Calculated properties

CaRhGe2 (No. 63)
functional: r2SCAN meta-GGA
electric field gradient (EFG) Vzz at calcium nuclei: -2.13 ×10²¹ V/m²
quadrupole asymmetry parameter for calcium: 0.77
magnitude of CQ(Ca): 2.10 MHz
highest-frequency Ca NQR line: 0.422 MHz
electric field gradient (EFG) Vzz at rhodium nuclei: -4.60 ×10²¹ V/m²
quadrupole asymmetry parameter for rhodium: 0.10

YSc3(BO3)4 (No. 2)
functional: r2SCAN meta-GGA
volume per atom: 10.5 Å³ per atom

Nb6ZnIn (Cmmm)
functional: r2SCAN meta-GGA
bulk modulus K: 164 GPa

LaRuSn2 (Cmcm)
functional: r2SCAN meta-GGA
shear modulus G: 37.3 GPa
modulus of elasticity in tension: 98.6 GPa
negative ratio of transverse to axial strain: 0.32
density: 8.40 g/cc
bulk modulus B: 89.4 GPa
universal anisotropy index A^U: 1.5

La2Pd4Sb3P (No. 115)
functional: r2SCAN meta-GGA
unscreened Drude plasma energy: 3.72 eV
smallest eigenvalue of the unscreened plasma frequency tensor: 2.52 eV
lowest-energy plasmon: 14.59 eV
total solar absorptance of an opaque surface: 46 %
T_vis of a 10 nm film: 29 %
hyperbolic bandwidth: 0.00 eV

Y6Sb2AsTe3 (C2/m)
functional: r2SCAN+rVV10
resistivity × MFP, worst axis: 39.5 ×10⁻¹⁶ Ω m²

PbMnBr6 (No. 162)
functional: r2SCAN+U+rVV10
electric field gradient (EFG) Vzz at bromine nuclei: 38.0 ×10²¹ V/m²
quadrupole asymmetry parameter for bromine: 0.55
magnitude of CQ(Br): 284 MHz
highest-frequency Br NQR line: 149 MHz

WMo2Te4Se2 (No. 156)
functional: r2SCAN+rVV10 shifted to the HSE06 gap
long-wavelength refractive index: 3.73
ε∞: 13.9
index of refraction at 589 nm: 4.50
long-wavelength birefringence: 0.822
optical birefringence at 589 nm: 1.259
lowest photon energy with direct absorption coefficient α_dir ≥ 1 μm⁻¹: 1.47 eV

Sc5HfCu6 (No. 65)
functional: r2SCAN meta-GGA
Sc 3d electron count per atom (filled states): 1.9
normalized first moment of the occupied Sc 3d projected density of states about EF: -1.96 eV
Hf 5d electron count per atom (filled states): 3.4
normalized first moment of the occupied Hf 5d projected density of states about EF: -2.32 eV
Cu 3d electron count per atom (filled states): 9.7
normalized first moment of the occupied Cu 3d projected density of states about EF: -3.45 eV

BaMgZn2Si2 (No. 164)
functional: r2SCAN meta-GGA
reflectivity (450 nm): 52 %
reflectivity (550 nm): 50 %
reflectivity (633 nm): 48 %
reflectivity (650 nm): 48 %

RbAgThTe3 (Cmcm)
functional: r2SCAN+rVV10
formation energy: -1.19 eV atom⁻¹

SrHgNpI6 (No. 149)
functional: r2SCAN+rVV10 shifted to the HSE06 gap
computed onset energy in excess of the band gap Eg: 0.14 eV
lowest photon energy with direct absorption coefficient α_dir ≥ 10 μm⁻¹: 0.84 eV
linear absorption coefficient (direct transitions, 589 nm): 2.5 per μm
maximum theoretical PV efficiency for a 0.5-micrometer-thick absorber (direct absorption only): 10.8 %